Ir2O2BrCl3 [C2] by HSE → calculated band gap 0.00 eV